Computed values

Zr9SiAs8 [R-3] by r2SCAN → mass per unit volume 6.58 g/cm³, formation energy ΔEcp relative to the most competing phases 66 meV/atom, cohesive energy Ec 5.61 eV atom⁻¹, N(EF) 0.49 per eV per atom